crystal, symmetry, case, functional, remark, result
wurtzite zinc monoxide, -, "Ca-on-Zn substitution adjacent to the Zn vacancy (Ca(Zn)–V(Zn)), in the lowest form on its migration path", HSE, a rival form or path lies close; not checked against measurements, "relaxation volume (charge -2, Fermi level at the valence band top) 8.1 Å³; relaxation volume (charge -2, Fermi level at the conduction band bottom) 2.9 Å³"
the aqueous cleavage of the Si-Ge bond of SiH(GeH3)2-GeH3 (a cluster model of SiGe) by water, -, "3 further explicit waters, in pure water, associative path", ωB97M-V/SMD//B3LYP-D4, "this method missed its lab check; in ωB97M-V/SMD it lies below a neighboring minimum, so is no barrier from that side", "Gibbs energy of the first transition state relative to the separated reactants (Si-O forms and 2 H transfers, 25 °C) 118.6 kJ/mol; Gibbs energy of the second transition state relative to the separated reactants (Si-Ge breaks, 25 °C) 119.4 kJ/mol"
hydroxylated m-ZrO2(-111) slab carrying 4.5 bridging OH per nm², -, "reaction C4H9S* + H2 → BuSH + H* at a full inhibitor layer of butanethiol (bound by BuSH + OH* → C4H9S* + H2O; 3.0 per nm²), 1.33 nm² cell", ωB97M-V//r2SCAN+rVV10, r2SCAN+rVV10 missed its lab check on layers' densities and losses; a higher saddle may lie on the way; the reference surface relaxed to a lower form; the surface rearranged as it relaxed, activation barrier (from the adsorbed state) 0.82 eV; transition-state energy (relative to the separated reactants) 0.70 eV
Mo2N, I41/amd, "free-standing 0.46 nm diameter [100] nanowire, 6 atoms per repeat, as Mo4N2", r²SCAN, "magnetic here, unlike the bulk, perhaps spuriously", mean change in bond length on relaxing from the ideal cut -0.5 %; largest distance between nuclei across the wire 2.8 Å
Au impurity at the Σ9 (221)[1-10] symmetric tilt grain boundary in face-centered cubic Cu, -, one solute atom per 0.77 nm², r²SCAN, not checked against measurements, free-surface segregation energy from a substitutional site in bulk Cu (negative if bound) (solute at its most stable site on either fracture surface) -0.68 eV
gas-phase reaction W(OEt)5 → W(OH)(OEt)4 + C2H4, -, -, r2SCAN-D4//PBE0-D3(BJ), not checked against measurements, reaction enthalpy at 298 K 67.1 kJ/mol
carbon-bridged OSG (SiCOH) with bridging CH2:O = 1:3 (model Si32C16O48H32), -, "reaction Si-O + H2 → Si-H + H-O of one molecule with one Si-O bond, at one 1.62 Å bond picked for a low product, with the attacked Si bonded to 4 O, and the leaving O to 2 Si at an angle of 162° to the bond", rev-vdW-DF2 on r2SCAN+rVV10 geometries, "barely checked against measurements; the glass is a bond-switching model; probably about 0.2 eV too low, to judge by coupled cluster on molecules", transition-state energy (relative to the free gas and the empty glass) 2.24 eV; activation barrier (from the molecule's lowest state beside the bond) 2.32 eV
"C dangling bond (backed by three Si, a C adatom over a second-layer C) with added H near the interface of SiO2 on the polar faces of 4H-SiC (model 2)", -, "0.4 Å into the amorphous SiO2 from interface 1, the Si face, (0001), of 4H-SiC against SiO2", HISS, one site in one model; a lower structure may be missing; the same calculation in HSE06 missed its lab check, passivation reaction energy (negative if exothermic) exchanging atoms with H2 molecules (Fermi level at mid-gap of 4H-SiC) -1.40 eV